ordered GeSe0.75S0.25 [P-1], Rh incorporated on the Ge sublattice, ordered alloy, host site 2i (neighbors: 1 × S, 2 × Se, ⟨d⟩ = 2.53 Å) by r2SCAN+rVV10 with HSE06 band edges (remark: a lower state may be missing) → zero-phonon line for hole capture in charge state -1 0.74 eV, lattice relaxation energy for hole capture by the -1 charge state 0.30 eV, mean phonon energy ħω for hole capture at q = -1 16 meV, S (Huang–Rhys, lower bound) for h⁺ capture at q = -1 18.8, classical hole capture barrier (q = -1) 0.17 eV, emission FWHM at room temperature for hole capture in charge state -1 0.30 eV
rearranged form of hydroxylated tetragonal SrTiO3(001), SrO-ended, with OH that bridge two Sr and lattice OH, after replacing 3.3 OH per nm² by Cl, removal of one surface atom as SrCl2(g), 1.21 nm² cell by RPBE//r2SCAN+rVV10 (remark: not checked against measurements; an upper bound) → energy of removal at the most favourable site found, using surface ligands where any are needed 2.54 eV